At the r²SCAN+rVV10 level, N₂O adsorbed on the clean GaN(101̄0) surface (intact molecule, surface coverage 1.01 nm^-2) shows a slab deformation energy of 0.60 eV, an adsorbate strain energy (distortion/interaction analysis) of 3.33 eV, an interaction energy between the distorted adsorbate and distorted surface of -5.07 eV, a ΔEc,nl on adsorption (nonlocal dispersion term) of -0.20 eV, a ZPE change on adsorption of 0.03 eV and a highest harmonic vibrational frequency of the adsorbate of 1433 cm⁻¹.